First-principles data

crystal	symmetry	case	functional	remark	result
ScBH	R-3m	-	PBE	-	density 3.33 g/cm³; energy above competing phases 52 meV/atom; cohesive energy 4.92 eV/atom; states at Fermi level 0.33 per eV per atom
FeCrVO7	R3	-	r²SCAN+U	-	magnetic moment 0.00 μB/atom
lithium tetrahydroberyllate	R-3	compare: structure	PBEsol against the same structure	-	energy in PBEsol above the lower structure in its try's report 52 meV per atom
LaC$_{6}$	P6/mmm	-	r2SCAN	-	density 4.45 g/cm³; energy above competing phases -1 meV/atom; cohesive energy 7.23 eV/atom; states at Fermi level 0.23 per eV per atom
Sn$_{4}$Pd$_{2}$Sb$_{3}$	R-3m	spin-restricted	r2SCAN	-	bulk modulus 67 GPa
Rh$_{3}$OsFe$_{4}$	Im-3m	-	r2SCAN	the magnetic order is undecided	largest atomic moment 3.44 μB; magnetisation 1.95 T; size of the spin polarisation at Fermi level 53 %; lead of parallel spins over the best other order 3.9 meV per magnetic atom
BaGdThAs3	P3m1	-	r²SCAN+rVV10	-	shear modulus 41 GPa; Young's modulus 102 GPa
Hg$_{2}$NI	P6$_{3}$/mmc	-	r²SCAN+D4	-	volume 28.3 Å³/atom
Li3AuS2	Ibam	-	HSE06	-	computed band gap 2.81 eV
RbGeClF$_{2}$	P2$_{1}$/m	-	r²SCAN+rVV10	-	volume 22.6 Å³/atom
Co$_{2}$IBr$_{3}$	P222$_{1}$	-	r2SCAN	-	formation energy -0.55 eV/atom
TiFe$_{7}$O$_{12}$	R-3m	-	r²SCAN+U	-	density 4.84 g/cm³; energy above competing phases 58 meV/atom; states at Fermi level 0.24 per eV per atom